First-principles data

Formula & System & Theory & Remark & Result \\
\hline
the reaction HCN* → CH* + N* on W(110) & - & r2SCAN+rVV10//rev-vdW-DF2 & not checked against measurements & ΔE$_{rxn}$ (species adsorbed separately) -0.92 eV \\
amorphous Al$_{2}$O$_{3}$ film surface with an areal OH density of 7.2/nm² & reaction Hf(OtBu)4 → Hf(OtBu)3* + OtBu* (Hf(OtBu)4 = tetrakis(tert-butoxo)hafnium), in-plane cell area 2.22 nm² & rev-vdW-DF2//r2SCAN+rVV10 & not checked against measurements; one patch of a glass that a learned potential made; other bonds change too; the slab has a lower form & reaction energy with the products still adsorbed and the surface annealed, referenced to the separated reactants -1.59 eV \\
reaction Ru(cymene)(tmm)* + O* → Ru(cyclo[C(C(CH3)2)CHCHC(CH3)CHCH])(tmm)* + OH* on Ru(0001) & cymene: p-cymene, tmm: trimethylenemethane & r2SCAN+rVV10//rev-vdW-DF2 & this method puts whole depositions too far uphill & ΔE$_{rxn}$ (species adsorbed separately) -2.58 eV \\
*(CH$_{3}$)$_{3}$CNH → *(CH$_{3}$)$_{3}$CN + *H on Al$_{3}$Ta(110) (Al-terminated) & - & optB88-vdW//rev-vdW-DF2 & not checked against measurements & ΔE$_{rxn}$ (species adsorbed separately) 0.29 eV \\